DFT results

Bi4 In1 Se7 (P-3m1); r2SCAN+rVV10; rate of change of the top mode's frequency with pressure: 2.4 cm-1/GPa; −d ln ω_max/d ln V: 0.42; smallest Gruneisen parameter of phonon modes at 50 cm-1 and above: 0.42; elastic bulk modulus: 32 GPa
Ba1 Nd2 Ni1 O5 (Immm); r2SCAN+U; rate of change of the top mode's frequency with pressure: 9.1 cm-1/GPa; −d ln ω_max/d ln V: 1.71; smallest Gruneisen parameter of phonon modes at 50 cm-1 and above: 1.0; elastic bulk modulus: 131 GPa
VRh (Cmmm); r2SCAN; rate of change of the top mode's frequency with pressure: 3.0 cm-1/GPa; −d ln ω_max/d ln V: 2.38; smallest Gruneisen parameter of phonon modes at 50 cm-1 and above: 1.8; elastic bulk modulus: 223 GPa
MgBeSi2P4 (I-4); r2SCAN; rate of change of the top mode's frequency with pressure: 8.2 cm-1/GPa; −d ln ω_max/d ln V: 1.39; smallest Gruneisen parameter of phonon modes at 50 cm-1 and above: -1.2; elastic bulk modulus: 88 GPa
LuBiO4 (C2/c); r2SCAN; rate of change of the top mode's frequency with pressure: 5.3 cm-1/GPa; −d ln ω_max/d ln V: 1.20; smallest Gruneisen parameter of phonon modes at 50 cm-1 and above: -2.0; elastic bulk modulus: 146 GPa
C15 LaIr2; r2SCAN; rate of change of the top mode's frequency with pressure: 3.2 cm-1/GPa; −d ln ω_max/d ln V: 3.14; smallest Gruneisen parameter of phonon modes at 50 cm-1 and above: -1.2; elastic bulk modulus: 186 GPa
CuSeO4·H2O (P-1); r2SCAN; rate of change of the top mode's frequency with pressure: -4.2 cm-1/GPa; −d ln ω_max/d ln V: -0.04; smallest Gruneisen parameter of phonon modes at 50 cm-1 and above: -0.19; elastic bulk modulus: 35 GPa
NbRh (P4/mmm); r2SCAN; rate of change of the top mode's frequency with pressure: 2.4 cm-1/GPa; −d ln ω_max/d ln V: 2.57; smallest Gruneisen parameter of phonon modes at 50 cm-1 and above: 2.57; elastic bulk modulus: 236 GPa
stannite CuZn2InS4; r2SCAN; rate of change of the top mode's frequency with pressure: 6.2 cm-1/GPa; −d ln ω_max/d ln V: 1.40; smallest Gruneisen parameter of phonon modes at 50 cm-1 and above: -0.6; elastic bulk modulus: 76 GPa
2H-SnS2 (P-3m1); r2SCAN+rVV10; rate of change of the top mode's frequency with pressure: 1.0 cm-1/GPa; −d ln ω_max/d ln V: 0.07; smallest Gruneisen parameter of phonon modes at 50 cm-1 and above: 0.07; elastic bulk modulus: 25 GPa; vs measured: bulk modulus 29 GPa (berndtite, single crystal, linear P-V fit to 5 GPa, static compression)
La1 O1 (Fddd); r2SCAN+rVV10; rate of change of the top mode's frequency with pressure: 7.6 cm-1/GPa; −d ln ω_max/d ln V: 0.81; smallest Gruneisen parameter of phonon modes at 50 cm-1 and above: -0.4; elastic bulk modulus: 53 GPa
LiPrSn (P63mc); r2SCAN; rate of change of the top mode's frequency with pressure: 8.8 cm-1/GPa; −d ln ω_max/d ln V: 1.12; smallest Gruneisen parameter of phonon modes at 50 cm-1 and above: 0.5; elastic bulk modulus: 51 GPa
La2Ag2Ti3O10 (I4/mmm); r2SCAN; rate of change of the top mode's frequency with pressure: 6.2 cm-1/GPa; −d ln ω_max/d ln V: 0.97; smallest Gruneisen parameter of phonon modes at 50 cm-1 and above: 0.34; elastic bulk modulus: 135 GPa
Ga3 O14 Pb3 Sb1 Si2 (P321); r2SCAN; rate of change of the top mode's frequency with pressure: 4.6 cm-1/GPa; −d ln ω_max/d ln V: 0.52; smallest Gruneisen parameter of phonon modes at 50 cm-1 and above: -0.7; elastic bulk modulus: 112 GPa
Ba2 Ge2 O8 Ti1 (P4bm); r2SCAN; rate of change of the top mode's frequency with pressure: 2.6 cm-1/GPa; −d ln ω_max/d ln V: 0.21; smallest Gruneisen parameter of phonon modes at 50 cm-1 and above: -1.7; elastic bulk modulus: 73 GPa
F6 Li2 Pd1 (P4_2/mnm); r2SCAN; rate of change of the top mode's frequency with pressure: 5.0 cm-1/GPa; −d ln ω_max/d ln V: 0.43; smallest Gruneisen parameter of phonon modes at 50 cm-1 and above: -0.3; elastic bulk modulus: 57 GPa
ordered Ge0.5Si0.5O2 (I-4); r2SCAN; rate of change of the top mode's frequency with pressure: -8.7 cm-1/GPa; −d ln ω_max/d ln V: -0.23; smallest Gruneisen parameter of phonon modes at 50 cm-1 and above: -0.23; elastic bulk modulus: 27 GPa
Zr2MoO4(PO4)2 (Pbcn); r2SCAN; rate of change of the top mode's frequency with pressure: 7.0 cm-1/GPa; −d ln ω_max/d ln V: 0.38; elastic bulk modulus: 64 GPa
low-temperature orthorhombic La2NiO4; r2SCAN+U; rate of change of the top mode's frequency with pressure: 8.5 cm-1/GPa; −d ln ω_max/d ln V: 1.71; smallest Gruneisen parameter of phonon modes at 50 cm-1 and above: -2.3; elastic bulk modulus: 139 GPa
Al12 La1 O19 (P6_3mc); r2SCAN; rate of change of the top mode's frequency with pressure: 4.7 cm-1/GPa; −d ln ω_max/d ln V: 1.17; smallest Gruneisen parameter of phonon modes at 50 cm-1 and above: -2.44; elastic bulk modulus: 205 GPa
NiSbSe (P213); r2SCAN; rate of change of the top mode's frequency with pressure: 4.1 cm-1/GPa; −d ln ω_max/d ln V: 1.77; smallest Gruneisen parameter of phonon modes at 50 cm-1 and above: 0.5; elastic bulk modulus: 95 GPa
Al4 As2 O9 (Pbam); r2SCAN; rate of change of the top mode's frequency with pressure: 4.3 cm-1/GPa; −d ln ω_max/d ln V: 0.52; smallest Gruneisen parameter of phonon modes at 50 cm-1 and above: -0.14; elastic bulk modulus: 121 GPa
Au1 F4 K1 (I4/mcm); r2SCAN; rate of change of the top mode's frequency with pressure: 4.7 cm-1/GPa; −d ln ω_max/d ln V: 0.22; smallest Gruneisen parameter of phonon modes at 50 cm-1 and above: 0.0; elastic bulk modulus: 27 GPa
Ca1 H4 N12 P6 (Cmce); r2SCAN; rate of change of the top mode's frequency with pressure: -5.0 cm-1/GPa; −d ln ω_max/d ln V: -0.15; elastic bulk modulus: 102 GPa
CdGaPS (R3m); r2SCAN; rate of change of the top mode's frequency with pressure: 6.1 cm-1/GPa; −d ln ω_max/d ln V: 1.28; smallest Gruneisen parameter of phonon modes at 50 cm-1 and above: -1.6; elastic bulk modulus: 72 GPa
monoclinic CoGe (C2/m); r2SCAN; rate of change of the top mode's frequency with pressure: 3.2 cm-1/GPa; −d ln ω_max/d ln V: 1.45; smallest Gruneisen parameter of phonon modes at 50 cm-1 and above: 0.88; elastic bulk modulus: 164 GPa
wolframite-type ScTaO4 (P2/c); r2SCAN; rate of change of the top mode's frequency with pressure: 4.4 cm-1/GPa; −d ln ω_max/d ln V: 0.99; smallest Gruneisen parameter of phonon modes at 50 cm-1 and above: -3.02; elastic bulk modulus: 189 GPa
Al1 Cu1 S1 Se1 (Cc); r2SCAN; rate of change of the top mode's frequency with pressure: 8.1 cm-1/GPa; −d ln ω_max/d ln V: 1.50; smallest Gruneisen parameter of phonon modes at 50 cm-1 and above: -0.5; elastic bulk modulus: 80 GPa
LaPt2Si2 (P4/nmm); r2SCAN; rate of change of the top mode's frequency with pressure: 3.5 cm-1/GPa; −d ln ω_max/d ln V: 1.54; smallest Gruneisen parameter of phonon modes at 50 cm-1 and above: 0.6; elastic bulk modulus: 152 GPa
In1 La3 Mn1 S7 (P6_3); r2SCAN; rate of change of the top mode's frequency with pressure: 7.5 cm-1/GPa; −d ln ω_max/d ln V: 1.11; smallest Gruneisen parameter of phonon modes at 50 cm-1 and above: -0.4; elastic bulk modulus: 53 GPa
Ge2 Te3 (P-31m); r2SCAN+rVV10; rate of change of the top mode's frequency with pressure: 5.9 cm-1/GPa; −d ln ω_max/d ln V: 0.59; smallest Gruneisen parameter of phonon modes at 50 cm-1 and above: -0.3; elastic bulk modulus: 27 GPa
Mn2 Si2 Y1 (I4/mmm); r2SCAN; rate of change of the top mode's frequency with pressure: 4.4 cm-1/GPa; −d ln ω_max/d ln V: 1.50; smallest Gruneisen parameter of phonon modes at 50 cm-1 and above: 1.18; elastic bulk modulus: 128 GPa